Q: What does r2SCAN+rVV10 give for Ca2LaScSe4 [P2/m, monoclinic] (remark: metallic, and in good metals electrons carry most of the heat)?
A: The bulk over shear modulus is 1.64, the longitudinal sound speed is 4.97 km/s, the transverse sound speed is 2.88 km/s, the mean sound speed is 3.20 km/s, the Debye temperature is 326 K and the minimum lattice thermal conductivity is 0.70 W/(m K).

Task: estimate the DFT-r2SCAN result for IrPtZn2 [P4/mmm, tetragonal] (remark: metallic, and in good metals electrons carry most of the heat).
Answer: bulk over shear modulus 2.70, longitudinal sound speed 4.54 km/s, transverse sound speed 2.26 km/s, mean sound speed 2.54 km/s, Debye temperature 315 K and minimum lattice thermal conductivity 0.88 W/(m K)

Task: estimate the r2SCAN+U result for Sr2NiTaO6 [I4/m, tetragonal].
Answer: bulk over shear modulus 2.02, longitudinal sound speed 6.13 km/s, transverse sound speed 3.35 km/s, mean sound speed 3.73 km/s, Debye temperature 485 K and minimum lattice thermal conductivity 1.4 W/(m K)

Q: What does DFT-r2SCAN give for ScAu2Zn2Ga [P-3m1, trigonal] (remark: metallic, and in good metals electrons carry most of the heat)?
A: The bulk over shear modulus is 7.66, the longitudinal sound speed is 3.42 km/s, the transverse sound speed is 1.14 km/s, the mean sound speed is 1.30 km/s, the Debye temperature is 150 K and the minimum lattice thermal conductivity is 0.48 W/(m K).

Task: estimate the DFT-r2SCAN result for Sc4Ir2CuZn [R-3m, rhombohedral] (remark: metallic, and in good metals electrons carry most of the heat).
Answer: bulk over shear modulus 2.75, longitudinal sound speed 4.81 km/s, transverse sound speed 2.38 km/s, mean sound speed 2.67 km/s, Debye temperature 309 K and minimum lattice thermal conductivity 0.80 W/(m K)

Task: estimate the DFT-r2SCAN result for Y5PdAg4 [P4/mmm, tetragonal] (remark: metallic, and in good metals electrons carry most of the heat).
Answer: bulk over shear modulus 2.56, longitudinal sound speed 4.08 km/s, transverse sound speed 2.07 km/s, mean sound speed 2.32 km/s, Debye temperature 241 K and minimum lattice thermal conductivity 0.56 W/(m K)

Q: What does r2SCAN+rVV10 give for CsLa2CuSe4 [Cmcm, orthorhombic]?
A: The bulk over shear modulus is 1.98, the longitudinal sound speed is 3.73 km/s, the transverse sound speed is 2.05 km/s, the mean sound speed is 2.29 km/s, the Debye temperature is 219 K and the minimum lattice thermal conductivity is 0.45 W/(m K).

Task: estimate the DFT-r2SCAN result for BaZnF4 [Cmc21, orthorhombic].
Answer: bulk over shear modulus 2.26, longitudinal sound speed 4.35 km/s, transverse sound speed 2.29 km/s, mean sound speed 2.56 km/s, Debye temperature 311 K and minimum lattice thermal conductivity 0.82 W/(m K)

Q: What does r2SCAN+rVV10 give for Ga4Bi3As [P-43m] (remark: metallic, and in good metals electrons carry most of the heat)?
A: The bulk over shear modulus is 1.80, the longitudinal sound speed is 3.53 km/s, the transverse sound speed is 1.99 km/s, the mean sound speed is 2.22 km/s, the Debye temperature is 215 K and the minimum lattice thermal conductivity is 0.44 W/(m K).

Q: What does DFT-r2SCAN give for CaCuScS3 [P21/m, monoclinic]?
A: The bulk over shear modulus is 1.82, the longitudinal sound speed is 5.84 km/s, the transverse sound speed is 3.29 km/s, the mean sound speed is 3.66 km/s, the Debye temperature is 405 K and the minimum lattice thermal conductivity is 0.95 W/(m K).

Task: estimate the DFT-r2SCAN result for Hf7TiO16 [P-1, triclinic].
Answer: bulk over shear modulus 2.09, longitudinal sound speed 5.92 km/s, transverse sound speed 3.20 km/s, mean sound speed 3.57 km/s, Debye temperature 473 K and minimum lattice thermal conductivity 1.4 W/(m K)

Q: What does DFT-r2SCAN give for fluorite CdF2?
A: The bulk over shear modulus is 3.27, the longitudinal sound speed is 4.99 km/s, the transverse sound speed is 2.33 km/s, the mean sound speed is 2.62 km/s, the Debye temperature is 331 K and the minimum lattice thermal conductivity is 0.97 W/(m K).
In experiments on CdF2 (Fm-3m), the longitudinal speed of sound is 4.829 km/s (fluorite, 295 K, Hill average of single-crystal constants, ultrasonic pulse), the transverse speed of sound is 2.26 km/s (fluorite, 295 K, Hill average of single-crystal constants, ultrasonic pulse) and the Debye temperature is 317 K (CaF2 type, 298 K, diffraction, X-ray Debye-Waller factors).

Q: What does DFT-r2SCAN give for MgZr3O [Pm-3m, cubic] (remark: metallic, and in good metals electrons carry most of the heat)?
A: The bulk over shear modulus is 5.06, the longitudinal sound speed is 5.22 km/s, the transverse sound speed is 2.06 km/s, the mean sound speed is 2.34 km/s, the Debye temperature is 264 K and the minimum lattice thermal conductivity is 0.75 W/(m K).

Task: estimate the DFT-r2SCAN result for Ge7Si25 [P1, triclinic].
Answer: bulk over shear modulus 1.38, longitudinal sound speed 7.69 km/s, transverse sound speed 4.67 km/s, mean sound speed 5.16 km/s, Debye temperature 560 K and minimum lattice thermal conductivity 1.3 W/(m K)

Task: estimate the r2SCAN+U result for CoPO4 [Pnma].
Answer: bulk over shear modulus 1.14, longitudinal sound speed 6.03 km/s, transverse sound speed 3.84 km/s, mean sound speed 4.22 km/s, Debye temperature 562 K and minimum lattice thermal conductivity 1.5 W/(m K)

Q: What does r2SCAN+U give for perovskite ScVO3?
A: The bulk over shear modulus is 2.46, the longitudinal sound speed is 8.21 km/s, the transverse sound speed is 4.22 km/s, the mean sound speed is 4.72 km/s, the Debye temperature is 646 K and the minimum lattice thermal conductivity is 2.0 W/(m K).

Q: What does DFT-r2SCAN give for CoRhZnGe [F-43m, cubic] (remark: metallic, and in good metals electrons carry most of the heat)?
A: The bulk over shear modulus is 2.91, the longitudinal sound speed is 5.24 km/s, the transverse sound speed is 2.54 km/s, the mean sound speed is 2.86 km/s, the Debye temperature is 365 K and the minimum lattice thermal conductivity is 1.1 W/(m K).

Q: What does r2SCAN+rVV10 give for TlTbSe2 [R-3m]?
A: The bulk over shear modulus is 1.71, the longitudinal sound speed is 3.30 km/s, the transverse sound speed is 1.89 km/s, the mean sound speed is 2.10 km/s, the Debye temperature is 204 K and the minimum lattice thermal conductivity is 0.42 W/(m K).

Q: What does r2SCAN+U give for Co2O3 [Pbcn, orthorhombic]?
A: The bulk over shear modulus is 1.54, the longitudinal sound speed is 8.83 km/s, the transverse sound speed is 5.21 km/s, the mean sound speed is 5.77 km/s, the Debye temperature is 852 K and the minimum lattice thermal conductivity is 2.6 W/(m K).

Task: estimate the DFT-r2SCAN result for ThCr2Si2-type NdIr2Si2 (remark: metallic, and in good metals electrons carry most of the heat).
Answer: bulk over shear modulus 1.51, longitudinal sound speed 5.31 km/s, transverse sound speed 3.15 km/s, mean sound speed 3.49 km/s, Debye temperature 403 K and minimum lattice thermal conductivity 0.97 W/(m K)

Q: What does DFT-r2SCAN give for BaCa6O(AsO4)4 [R-3m, rhombohedral]?
A: The bulk over shear modulus is 2.34, the longitudinal sound speed is 5.99 km/s, the transverse sound speed is 3.13 km/s, the mean sound speed is 3.50 km/s, the Debye temperature is 432 K and the minimum lattice thermal conductivity is 1.2 W/(m K).

Task: estimate the DFT-r2SCAN result for Ba3Pd4Sn2 [C2/m, monoclinic] (remark: metallic, and in good metals electrons carry most of the heat).
Answer: bulk over shear modulus 2.99, longitudinal sound speed 3.28 km/s, transverse sound speed 1.58 km/s, mean sound speed 1.77 km/s, Debye temperature 175 K and minimum lattice thermal conductivity 0.40 W/(m K)

Q: What does DFT-r2SCAN give for InGa3O6 [Cm]?
A: The bulk over shear modulus is 1.79, the longitudinal sound speed is 5.39 km/s, the transverse sound speed is 3.05 km/s, the mean sound speed is 3.40 km/s, the Debye temperature is 446 K and the minimum lattice thermal conductivity is 1.2 W/(m K).

Task: estimate the DFT-r2SCAN result for HfZr6Al [P4/mmm, tetragonal] (remark: metallic, and in good metals electrons carry most of the heat).
Answer: bulk over shear modulus 2.35, longitudinal sound speed 4.59 km/s, transverse sound speed 2.39 km/s, mean sound speed 2.68 km/s, Debye temperature 284 K and minimum lattice thermal conductivity 0.66 W/(m K)

Q: What does r2SCAN+rVV10 give for C26H28N6 [P-1, triclinic]?
A: The bulk over shear modulus is 2.85, the longitudinal sound speed is 3.69 km/s, the transverse sound speed is 1.81 km/s, the mean sound speed is 2.03 km/s, the Debye temperature is 288 K and the minimum lattice thermal conductivity is 0.92 W/(m K).

Task: estimate the r2SCAN+rVV10 result for YBiI6 [C2].
Answer: bulk over shear modulus 1.71, longitudinal sound speed 2.01 km/s, transverse sound speed 1.15 km/s, mean sound speed 1.28 km/s, Debye temperature 109 K and minimum lattice thermal conductivity 0.20 W/(m K)

Task: estimate the DFT-r2SCAN result for CuZrTiS4 [Imma, orthorhombic].
Answer: bulk over shear modulus 2.45, longitudinal sound speed 5.84 km/s, transverse sound speed 3.00 km/s, mean sound speed 3.36 km/s, Debye temperature 375 K and minimum lattice thermal conductivity 0.93 W/(m K)

Task: estimate the DFT-r2SCAN result for LaTiTa3O11 [C2, monoclinic].
Answer: bulk over shear modulus 2.61, longitudinal sound speed 6.16 km/s, transverse sound speed 3.10 km/s, mean sound speed 3.48 km/s, Debye temperature 442 K and minimum lattice thermal conductivity 1.3 W/(m K)

Q: What does DFT-r2SCAN give for Zr6FeAs2 [P-62m, hexagonal] (remark: metallic, and in good metals electrons carry most of the heat)?
A: The bulk over shear modulus is 1.99, the longitudinal sound speed is 5.34 km/s, the transverse sound speed is 2.93 km/s, the mean sound speed is 3.26 km/s, the Debye temperature is 360 K and the minimum lattice thermal conductivity is 0.86 W/(m K).

Task: estimate the DFT-r2SCAN result for ScInGe [Cmcm, orthorhombic] (remark: metallic, and in good metals electrons carry most of the heat).
Answer: bulk over shear modulus 2.20, longitudinal sound speed 4.44 km/s, transverse sound speed 2.36 km/s, mean sound speed 2.64 km/s, Debye temperature 286 K and minimum lattice thermal conductivity 0.67 W/(m K)

Q: What does DFT-r2SCAN give for YTiNbO6 [P21/c, monoclinic]?
A: The bulk over shear modulus is 2.09, the longitudinal sound speed is 7.27 km/s, the transverse sound speed is 3.93 km/s, the mean sound speed is 4.39 km/s, the Debye temperature is 575 K and the minimum lattice thermal conductivity is 1.6 W/(m K).

Task: estimate the r2SCAN+rVV10 result for Sr2Au2SbAs [P-6m2, hexagonal] (remark: metallic, and in good metals electrons carry most of the heat).
Answer: bulk over shear modulus 1.81, longitudinal sound speed 3.62 km/s, transverse sound speed 2.04 km/s, mean sound speed 2.27 km/s, Debye temperature 228 K and minimum lattice thermal conductivity 0.49 W/(m K)